Calculated properties

Within RPBE on r2SCAN geometries, interstitial Ta in WN (Pm-3m) (remark: not checked against measurements) is found to have a solution energy of Ta relative to bulk Ta of -0.39 eV. Within RPBE on r2SCAN geometries, Pd interstitial in a-Ta2N (largest-void insertion with ionic relaxation, mean of the per-site values) (remark: not checked against measurements; a learned potential made the glass; the glass settled further at some sites) is found to have an E_sol (ref. bulk Pd) of -0.35 eV. Within r2SCAN+rVV10, one H2O molecule in vitreous GeS2 (min.-energy site, 1 cell, d(center–nearest atom) = 2.37 Å in pristine glass, min. contact d(O···Ge) = 2.00 Å) (remark: not checked against measurements; a learned potential made the glass; bonds of the glass change) is found to have a gas insertion energy E_ins (w.r.t. the free gas, negative for binding) of -0.63 eV and a zero-point vibrational energy (ZPVE) correction to the solution energy of 0.09 eV. A Pt atom occupying a vanadium lattice site (Pt_V) in trigonal NV2 (P-31m) (rich limits from the elemental reference phases or the onset of spontaneous vacancy formation, neglecting secondary compound phases) was studied in r²SCAN (remark: not checked against measurements), where its heat of solution of bulk platinum at the V-rich limit equals 3.21 eV and its heat of solution of bulk platinum at the N-rich limit equals 1.57 eV. an extra Ru atom in amorphous GeO2 (charge -1, Fermi level at mid-gap, mean over cells' lowest sites) was studied in DD-PBE0 on r2SCAN geometries (remark: not checked against measurements; a learned potential made the glass), where its formation energy with μ_Ru set to the energy of an isolated Ru atom equals -0.54 eV. A Nb atom occupying a Pt lattice site (NbPt) in cubic Al2Pt (Fm-3m) was studied in PBEsol on r2SCAN geometries (remark: not checked against measurements), where its dissolution energy of Nb with elemental bulk Nb and Pt as reference states equals 4.69 eV. Ga interstitial in a-La2Si2O7 (total charge +2, EF halfway between the band edges, sample mean over cells with the metal at each cell's lowest-energy site) was studied in HSE06 on r2SCAN geometries (remark: not checked against measurements; a learned potential made the glass), where its formation energy with μ_Ga set to the energy of an isolated Ga atom equals -2.23 eV. Within PBEsol on r2SCAN geometries, Ti interstitial in a-W64B20N16 (largest-void insertion with ionic relaxation, mean of the per-site values) (remark: not checked against measurements; a learned potential made the glass; the glass settled further at some sites) is found to have an E_sol (ref. bulk Ti) of -1.13 eV. Within RPBE on rescaled r2SCAN geometries, I bound to the Ni vacancy in cubic AlNi3 (Pm-3m) (11 Ni and 1 Al around I, one Al hop giving V_Al + Al_Ni, vacancy E_f included, relative to I in I2(g) and removed Ni in its elemental phase) (remark: not checked against measurements; run without spin, though r2SCAN would give the crystal moments) is found to have a dissolution energy neglecting zero-point vibrations of 3.07 eV and a ZPE-corrected solution energy (ZPE from r2SCAN) of 3.09 eV. A Na atom occupying a Nb lattice site (NaNb) in cubic CNb (Fm-3m) was studied in optB86b-vdW on r2SCAN geometries (remark: not checked against measurements), where its dissolution energy of Na with elemental bulk Na and Nb as reference states equals 3.75 eV. Within optB86b-vdW on r2SCAN geometries, a Ca atom occupying a Ta lattice site (CaTa) in hexagonal AlCTa2 (P63/mmc) (remark: not checked against measurements) is found to have a dissolution energy of Ca with elemental bulk Ca and Ta as reference states of 1.76 eV. Within RPBE on r2SCAN geometries, Mg interstitial in a-W64B20N16 (largest-void insertion with ionic relaxation, mean of the per-site values) (remark: not checked against measurements; a learned potential made the glass; the glass settled further at some sites) is found to have an E_sol (ref. bulk Mg) of 0.86 eV.